Calculated properties

BaPtSn$_2$As (barium platinum tin arsenide) (I4mm, No. 107); PBE; formation energy per atom: -0.70 eV per atom